Simulation summary

Calculations on In3AlSb2As2 (space group C2) (pressure: 1.5 GPa) with r2SCAN yield a lowest optical phonon at the zone centre (negative if imaginary) of 49.26 cm⁻¹.
With SG4, we obtain for BaRhIrGa2 (space group I-4m2) a lowest optical phonon at the zone centre (negative if imaginary) of 93.32 cm⁻¹.
Calculations on PdSnS2 (space group R-3m) with SG4 yield a lowest optical phonon at the zone centre (negative if imaginary) of 100.2 cm⁻¹.
Calculations on Mg3Zn2O5 (space group I4/mmm) (applied [001]–[100] shear of +3.6%) with PBEsol yield a lowest optical phonon at the zone centre (negative if imaginary) of 115.9 cm⁻¹, a mean lattice thermal conductivity at 300 K of 12.07 W/(m K), a lattice thermal conductivity across the c axis at 300 K of 13.23 W/(m K) and a mean lattice thermal conductivity at 300 K with a single isotope of each element of 12.31 W/(m K).
Calculations on SrHfV2O8 (space group P-3m1) with PBEsol yield a lowest optical phonon at the zone centre (negative if imaginary) of -56.46 cm⁻¹, a mean electronic relative permittivity of 3.992, a long-wavelength refractive index (mean over directions) of 1.998 and a birefringence (extraordinary less ordinary index) of -0.102.
Calculations on L12 TiIr3 (space group Pm-3m) (+2% biaxial strain in the (111) plane) with r2SCAN yield a lowest optical phonon at the zone centre (negative if imaginary) of 111.7 cm⁻¹.
With r2SCAN, we obtain for Pt6CuSb (space group Fm-3m) a lowest optical phonon at the zone centre (negative if imaginary) of 17.23 cm⁻¹.
With PBEsol, we obtain for ScGe (space group Cmcm) a lowest optical phonon at the zone centre (negative if imaginary) of 113.8 cm⁻¹, an electron-phonon coupling constant λ of 0.243 and an electrons' mean free path at 300 K of 8.733 nm.